DFT results

Calculations on La2Ir in R-3m with DFT (r2SCAN) (remark: the magnetic order is undecided) yield a maximum atomic magnetic moment μ$_{max}$ of 0.04 Bohr magnetons, a volume magnetization μ$_{0M}$ of 0.05 T and an absolute DOS spin polarization at E$_F$ of 0.00 %.
With DFT (r2SCAN), we obtain for As$_2$K$_3$Sc in Ibam, No. 72 a formation energy of -0.9 eV per atom.
With DFT (r2SCAN), we obtain for Cu$_4$Se$_3$ in P6$_3$/m, No. 176 a formation energy of -0.2 eV per atom.
Calculations on Ta5Ni21Pt5Te10 in I-4 with DFT (r2SCAN) yield a shear modulus of elasticity of 38 GPa and an elastic modulus (E) of 95 GPa.
With DFT (r2SCAN), we obtain for CsTiW3Si8N16 in P-6m2 an incompressibility of 98 GPa.
With r2SCAN+rVV10, we obtain for a (110)-oriented surface of BPt$_2$ in Cmcm, No. 63 a surface energy of 1.8 J/m².
Calculations on a (001)-oriented surface of GaInPtYb in Pnma, No. 62 with RPBE (remark: on (001), next to Ga, In and Yb) yield a final-state energy E$_{FS}$ for H$_2$ dissociation (adjacent fragments, RPBE) of -0.01 eV.
Calculations on Cu$_2$Mg$_8$S$_9$ in P$\bar{3}$1m, No. 162 with hybrid DFT (HSE06) yield a calculated band-gap energy of 2.8 eV.